First-principles data

## tetragonal YbGdCu<sub>4</sub> [I-4m2]
TM results
remark: 4f moments left out
density of states within about 0.4 eV of the Fermi level: 0.733 states/eV per atom
spin polarisation near the Fermi level: -6.70 %
largest spin moment on one atom: 6.838 μB

## monoclinic MgHf<sub>5</sub>Ir<sub>6</sub> [C2/m], point defect Fe<sub>Ir</sub> (next to 6 Hf, 4 Ir and 2 Mg), 1 in every 12 substituted
DFT-PBEsol results
density of states within about 0.4 eV of the Fermi level: 0.588 states/eV per atom

## tetragonal CrPd<sub>6</sub>Sn [P4/mmm]
DFT-r2SCAN results
density of states within about 0.4 eV of the Fermi level: 0.892 states/eV per atom
spin polarisation near the Fermi level: 40.41 %
largest spin moment on one atom: 3.474 μB

## monoclinic Pd<sub>5</sub>Au<sub>2</sub>Sb [C2/m]
DFT-HSE06 results
density of states within about 0.4 eV of the Fermi level: 0.314 states/eV per atom

## orthorhombic TiNi<sub>2</sub>Cu [Pmmn]
HISS results
density of states within about 0.4 eV of the Fermi level: 0.348 states/eV per atom

## triclinic Pt<sub>5</sub>Se<sub>7</sub>Te<sub>3</sub> [P1], point defect Sb<sub>Te</sub> (site 3 of 3), 1 in every 6 substituted
r2SCAN+rVV10 results
density of states within about 0.4 eV of the Fermi level: 0.239 states/eV per atom

## La2Y3ScTe6 [P-1], neutral Sc-on-Y antisite (site 1 of 2), 36-atom cell
v2-sregTM results
density of states within about 0.4 eV of the Fermi level: 0.732 states/eV per atom

## TaN [P-62m], Cr substituting for Ta (6-fold site), 16.7% Cr
DFT (LDA) results
density of states within about 0.4 eV of the Fermi level: 0.382 states/eV per atom
spin polarisation near the Fermi level: 40.65 %
net spin moment of the cell: 0.925 μB
largest spin moment on one atom: 0.945 μB

## trigonal Sn<sub>4</sub>S<sub>6</sub>SeTe [P3m1], point defect Ta<sub>Sn</sub> (site 4 of 4), 1 in every 16 substituted
r2SCAN+D3(BJ) results
density of states within about 0.4 eV of the Fermi level: 0.166 states/eV per atom

## La3Sb2S [P-3m1], neutral S vacancy, 24-atom cell
MS-PBEl results
density of states within about 0.4 eV of the Fermi level: 0.447 states/eV per atom

## orthorhombic Sr<sub>4</sub>Mg<sub>3</sub> [Cmmm], point defect Cd<sub>Mg</sub>, 1 in every 12 substituted
DFT-HSE06 results
density of states within about 0.4 eV of the Fermi level: 0.884 states/eV per atom

## AlB2-type ScB<sub>2</sub>, point defect Ga<sub>Sc</sub>, 5.56% Ga doping
r2SCAN+D3(BJ) results
density of states within about 0.4 eV of the Fermi level: 0.257 states/eV per atom

## monoclinic Mg<sub>4</sub>Pd<sub>6</sub>SnPb [C2/m]
DFT-PBEsol results
density of states within about 0.4 eV of the Fermi level: 0.368 states/eV per atom
shear modulus (Hill average): 34.32 GPa
Young's modulus (Hill average): 93.61 GPa
energy of mixing from Mg2Pd3Sn and Mg2Pd3Pb in the P-3m1 structure: -0.448 meV/atom
Poisson's ratio (Hill average): 0.364
longitudinal speed of sound in a polycrystal: 4.240 km/s

## MgCoAs [Pnma], Zn substituting for Mg, 1 in 8
DFT-r2SCAN results
density of states within about 0.4 eV of the Fermi level: 0.478 states/eV per atom
spin polarisation near the Fermi level: 9.29 %
net spin moment of the cell: 3.944 μB
largest spin moment on one atom: 0.585 μB

## hexagonal Th<sub>5</sub>Pb<sub>4</sub> [P6<sub>3</sub>/mcm], point defect Cd<sub>Pb</sub> (8-fold site), 1 in every 16 substituted
DFT-r2SCAN results
density of states within about 0.4 eV of the Fermi level: 0.793 states/eV per atom

## tetragonal Cu<sub>4</sub>O<sub>3</sub> [I4<sub>1</sub>/amd], point defect Cr<sub>Cu</sub> (2-fold site), 1 in every 16 substituted
DFT-PBEsol results
remark: doubtful: it relaxed to a cell whose proportions differ from the given one's by over 8%
density of states within about 0.4 eV of the Fermi level: 0.420 states/eV per atom
spin polarisation near the Fermi level: 14.35 %
net spin moment of the cell: 4.08 μB
largest spin moment on one atom: 2.808 μB

## rhombohedral Ta<sub>3</sub>WO<sub>6</sub> [R3], point defect Hf<sub>Ta</sub> (site 3 of 3), 1 in every 12 substituted
HSE12 results
remark: doubtful: the cells may differ in a second way, such as a distortion that only some of them made, so their differences needn't come from the stated change
density of states within about 0.4 eV of the Fermi level: 0.140 states/eV per atom

## tetragonal Zn<sub>3</sub>Al [I4/mmm], point defect Ge<sub>Al</sub>, 1 in every 8 substituted
DFT-HSE06 results
density of states within about 0.4 eV of the Fermi level: 0.288 states/eV per atom

## MnCo3 [P-6m2], neutral Co-on-Mn antisite, 36-atom cell
DFT-PBEsol results
remark: doubtful
density of states within about 0.4 eV of the Fermi level: 1.296 states/eV per atom
spin polarisation near the Fermi level: -1.76 %
net spin moment of the cell: 27.15 μB
largest spin moment on one atom: 1.516 μB

## HfTiMoCu [P4mm], neutral Mo-on-Hf antisite, 32-atom cell
HISS results
density of states within about 0.4 eV of the Fermi level: 0.680 states/eV per atom

## orthorhombic V<sub>15</sub>W [Cmmm], point defect Ti<sub>V</sub> (site 4 of 7), 6.67% Ti doping
DFT-HSE06 results
remark: doubtful: it relaxed to a cell whose proportions differ from the given one's by over 8%
density of states within about 0.4 eV of the Fermi level: 1.062 states/eV per atom

## tetragonal BaLa<sub>4</sub>FeCu<sub>4</sub>O<sub>13</sub> [P4/m]
DFT-r2SCAN results
density of states within about 0.4 eV of the Fermi level: 0.155 states/eV per atom
spin polarisation near the Fermi level: -3.92 %
largest spin moment on one atom: 3.804 μB

## tetragonal Ti<sub>3</sub>Si<sub>2</sub> [P4/mbm], point defect Mn<sub>Ti</sub> (4-fold site), 1 in every 18 substituted
DFT-PBEsol results
density of states within about 0.4 eV of the Fermi level: 0.770 states/eV per atom
spin polarisation near the Fermi level: 3.12 %
net spin moment of the cell: 1.589 μB
largest spin moment on one atom: 2.275 μB

## tetragonal Sr<sub>3</sub>ScIn<sub>12</sub> [P4/mmm], point defect V<sub>In</sub><sup>0</sup> (site 5 of 5), calculated in a cell of 32 atoms
DFT-PBEsol results
density of states within about 0.4 eV of the Fermi level: 0.533 states/eV per atom